First-principles data

| crystal | symmetry | system | theory | remark | result | expt. |
|---|---|---|---|---|---|---|
| K2TiBr6 | I4/m | - | PBEsol | without LO-TO splitting | top optical phonon 249 cm⁻¹ | - |
| A-type lanthanum oxide | - | +1.5% shear strain between [1-100] and [0001] | HSE06 | - | mean electron mass 1.01 electron masses | - |
| L12 Fe3Pt | Pm-3m | +1% biaxial strain in the (111) plane | LAK | - | density of states within about 0.2 eV of the Fermi level 0.616 states/eV per atom; mean Fermi velocity 3.829 10⁵ m/s; spin polarisation near the Fermi level -69.84 %; largest spin moment on one atom 3.122 μB | unstrained Fe3Pt (ordered fcc, Pm-3m): ordered moment 2.7 μB (for Fe) |
| Ge$_3$SiC$_4$ | P-6m2 | - | r²SCAN+rVV10 | - | lattice constant a 3.183 Å; lattice constant c 13.77 Å; density 4.040 g/cm³; mean distance to the nearest neighbour 1.838 Å; shortest distance from Si to its first shell of neighbours 1.838 Å; longest distance from Si to its first shell of neighbours 1.838 Å | - |